DFT results

Crystal & Space group & Theory & Average volume per atom [Å3/atom] \\
\hline
CsTlGeOS$_2$ & C2/m, No. 12 & r²SCAN+rVV10 & 27 \\